Simulation summary

Sn2C3 in #160
functional: DFT (PBEsol)
mean atomic volume: 14.0 Å3/atom

La8Te in #189, +4.5% (11-20) biaxial strain
functional: DFT (PBEsol)
a: 9.816 Å
c-axis lattice parameter: 4.000 Å
density: 6.442 g/cm3
mean nearest-neighbour distance: 3.383 Å
shortest Te–X distance (X in the first shell): 3.220 Å
longest Te bond length in the first coordination shell: 4.000 Å

Mg3Zn4S3Se4 in #44, -1.5% (001) biaxial strain
functional: DFT (PBEsol)
longest Mg bond length in the first coordination shell: 2.535 Å
strain along the (001) plane normal: 1.900 %

ScCu2InO4 in P2/m, -3% uniaxial strain along [100]
functional: DFT (PBEsol)
longest O bond length in the first coordination shell: 1.826 Å
mean ε_trans: 0.779 %

AuAg2In3 in #38, uniaxial [100] strain of +1%
functional: DFT-LDA
a: 4.450 Å
b: 3.262 Å
c-axis lattice parameter: 16.00 Å
density: 10.83 g/cm3
mean nearest-neighbour distance: 2.859 Å
shortest Au–X distance (X in the first shell): 2.848 Å

Y3ScAl2N6 in #47
functional: DFT-LDA
remark: doubtful: it includes the strain energy of another functional's geometry
formation enthalpy: -1.68 eV atom⁻¹

HfSeTe, freestanding sheet
functional: DFT (PBEsol)
a: 3.795 Å
mean nearest-neighbour distance: 2.719 Å
distance between the outermost atomic planes: 3.337 Å
shortest Te–X distance (X in the first shell): 2.874 Å
longest Te bond length in the first coordination shell: 2.874 Å

SnSi4C5 in #160, -1.5% (10-10) biaxial strain
functional: DFT (PBEsol)
calculated energy gap: 0.50 eV

PtPdSi4 in #166, [1-100], [0001] shear strain component = +1.5%
functional: DFT (PBE)
mean nearest-neighbour distance: 2.519 Å
shortest Pt–X distance (X in the first shell): 2.518 Å
longest Pt bond length in the first coordination shell: 2.613 Å

Pb2BiNbO6 in #123, external pressure of 4 GPa
functional: r2SCAN meta-GGA
N(E) within ~0.2 eV of EF: 0.199 states/eV per atom

Ta3SbO10 in #25, uniaxial [001] strain of -1.2%
functional: DFT (PBEsol)
calculated smallest valence-to-conduction band gap at the same k-point: 1.940 eV

Sc3Y2N5 in I4/mmm
functional: DFT (PBEsol)
C44: 141.8 GPa
νH: 0.199
polycrystalline P-wave velocity: 8.628 km/s
transverse acoustic velocity vT in polycrystalline form: 5.290 km/s
Debye temperature derived from elastic moduli: 748.5 K

In2Ge2O5 in P-3m1
functional: rev-vdW-DF2
mean atomic volume: 13.6 Å3/atom

TaCoIr in #74
functional: SevenNet-l3i5 (machine-learned potential)
remark: without LO-TO splitting
highest phonon wavenumber at q = 0 (without LO–TO splitting): 323 1/cm

Hf2Ni3Si4 in #64, +2% (001) biaxial strain
functional: DFT (PBE)
a: 5.295 Å
b: 13.95 Å
c-axis lattice parameter: 6.785 Å
density: 8.551 g/cm3
mean nearest-neighbour distance: 2.434 Å
shortest Si–X distance (X in the first shell): 2.317 Å

In3AlN4 in #6, uniaxial [100] strain of -2%
functional: mBJ
directional harmonic mean hole mass ⟨1/mh*⟩⁻¹: 0.505 mₑ